According to PBEsol ΔSCF on r2SCAN+rVV10 geometries, a Hf atom (in C13H17HfO; bonded to O and 10 C, and to N of the surface) of the adsorbed product of the step N-H* + Hf(MeCp)2Me(OMe) → N-Hf(MeCp)2(OMe)* + CH4 on β-Si3N4(0001) termination carrying 6.0 NH2 + 6.0 NH per nm² (surface coverage 0.67 nm⁻²) (remark: not checked against measurements; the product may have lower forms; less sure for a transition metal in a compound) has a core-level Hf 4f7/2 binding-energy shift (relative to Hf bonded to O and 11 C in gaseous Hf(MeCp)2Me(OMe)) of -0.65 eV.
At the harmonic transition-state theory on r2SCAN+rVV10//rev-vdW-DF2 level, C–H bond scission in C5H6* to give C5H5* and H* on Rh(211) (remark: the same calculation in rev-vdW-DF2 missed its lab check on barriers; the slab's lower magnetic state isn't used) shows a log₁₀ of the forward rate constant kf (s⁻¹) at 200 °C of 8.5, a log₁₀ of the forward rate constant kf (s⁻¹) at 300 °C of 9.3, a log₁₀ of the forward rate constant kf (s⁻¹) at 400 °C of 9.8, a log10 of the reverse rate constant in s⁻¹ at 300 °C, per site at unit coverages of 4.7 and a log10 γ at 300 °C, γ = reaction probability per gas-surface collision of 0.0.